Computed values

Compound  Symmetry  System  Method  Remark  Result
monoclinic HfO2  P21/c  interstitial Ag, net spin 1 μB at charge 0 and 0 μB at charge -1  hybrid DFT (HSE06)  one charge is never the lowest (negative U); the host also self-traps holes; such energies were too low in their lab check  vertical emission energy if radiative (hole capture at charge -1) 3.17 eV; vertical photoionization energy (hole release from charge 0) 5.66 eV
Si  -  Re_i, N↑ − N↓ equivalent to 0 μB at q = +1 and 1 μB at q = 0  HISS  such values missed their lab check  vertical emission energy if radiative (electron capture at charge +1) 0.39 eV; vertical photoionization energy (electron release from charge 0) 0.43 eV; vertical emission energy if radiative (hole capture at charge 0) 0.99 eV; vertical photoionization energy (hole release from charge +1) 1.03 eV
4H-SiC  P63mc  Si_i, N↑ − N↓ equivalent to 0 μB at q = +4 and 1 μB at q = +3, higher-lying local minimum at q = +3  HISS  one charge is never the lowest (negative U); an unsure charge correction; such values missed their lab check  vertical emission energy if radiative (electron capture at charge +4) 1.17 eV; vertical photoionization energy (electron release from charge +3) 1.82 eV; vertical emission energy if radiative (hole capture at charge +3) 1.86 eV; vertical photoionization energy (hole release from charge +4) 2.51 eV